First-principles data

formula, system, functional, remark, "Ga 2p3/2 binding energy (referenced to the vacuum level of the adsorbate-free surface, calibrated to one measured line) [eV]"
bare amorphous InGaZnO4, "Ga atom (in C4H10Ga; bonded to 2 C, and to 2 O of the surface) of reacted GaEt3 (split into C4H10Ga (on O) and C2H5 (on Ga)), coverage 0.86 per nm²", r2SCAN ΔSCF on r2SCAN+rVV10 geometries, "its lab check passed, but had no case like this; one small patch, and a learned potential made the glass; its calibration, in a metal, may not carry over; other products may be lower", 1122.16